The neutral tantalum vacancy (V$_\text{Ta}$) in O$_6$Ta$_2$Ti (P4$_2$/mnm) (36-atom cell, from the pure elements) was studied in r2SCAN+rVV10, where its defect formation energy equals 1.44 eV.

Within vdW-DF3-opt2, a neutral germanium antisite on the tin site (Ge$_\text{Sn}$) (next to 3 Ge and 1 Sn) in ordered Sn$_{0.25}$Si$_{0.25}$Ge$_{0.5}$ (Pm) (32-atom cell, from the pure elements) (remark: doubtful: it includes the strain energy of another functional's geometry) is found to have a defect formation energy of -0.15 eV.

Within rVV10, a neutral Ge interstitial in Ge2Sb4STe7 (Pm) (28-atom cell, from the pure elements) is found to have a defect formation energy of 1.55 eV.

A neutral Zr-on-Nb antisite in Zr4TiNbN6 (P3m1) (48-atom cell, from the pure elements) was studied in DFT-PBEsol, where its defect formation energy equals -1.54 eV.